crystal, symmetry, case, measured, method, result
TaW, P4/nmm, (110) surface, -, r2SCAN, surface energy per unit area 3.08 J m-2
tetragonal hafnium oxide, -, -, HfO2 (phase not stated): band gap 6.0 eV, an optimally tuned hybrid with spin-orbit coupling, calculated bandgap energy 7.00 eV
AsTe₂, #164, -, -, optB86b-vdW, E_form 0.05 eV/atom
KNi₂CoO₆, #12, temperature: 300, -, r2SCAN+U, "phonon thermal conductivity κph in the direction where it is highest, from the Boltzmann equation with r2SCAN+U at 300 K 56.33 W/m-K; directionally averaged isotopically pure lattice thermal conductivity κ_lat at 300 K from the Boltzmann transport equation with r²SCAN+U 38.79 W/m-K; four-phonon scattering fraction for heat-carrying modes at 300 K from the Boltzmann transport equation with r2SCAN+U 9.4 %; thermal-conductivity-weighted median phonon mean free path Λ50 at 300 K (Boltzmann transport, r2SCAN with Hubbard U) 39.8 nm; BTE-calculated LTC along the a axis at 300 K using r2SCAN+U 56.33 W/m-K; r2SCAN+U phonon thermal conductivity in the b direction at 300 K from the Boltzmann transport equation 50.71 W/m-K"
InSb₂Se₄I, #12, -, -, r2SCAN, average volume per atom 36.4 Å^3/atom
Sr₆Mg₂₃Zn, #225, -, -, "r2SCAN, quasi-harmonic to first order", r²SCAN orientation-averaged coefficient of linear thermal expansion at 300 K 19.3 ppm/K; r2SCAN-calculated mean Grüneisen constant at 300 K 1.22; constant-volume thermal pressure coefficient at 300 K from the r2SCAN functional 1.74 MPa/K
Li₄CrV₃O₈, #166, -, -, r2SCAN+U, shear modulus 78 GPa; modulus of elasticity in tension 196 GPa
NaSr₄Sc₂B₈O₁₈ICl₂, #102, -, -, r2SCAN, average volume per atom 13.5 Å^3/atom
GeO₂ (germanium dioxide), #224, -, "GeO2 (rutile, P42/mnm): band gap 4.6 eV", B3LYP, calculated bandgap energy 3.42 eV
NiIn₂O₄, #91, -, -, r2SCANh, average volume per atom 12.3 Å^3/atom
Bi₂TeS₂, #160, -, -, r2SCAN+rVV10, average volume per atom 28.8 Å^3/atom
CaBi₄Nb₂O₁₁Te, #26, -, -, r2SCANh, calculated minimum direct band gap 2.08 eV; crystal density 7.88 g cm⁻³; formation energy ΔEcp relative to the most competing phases -12 meV per atom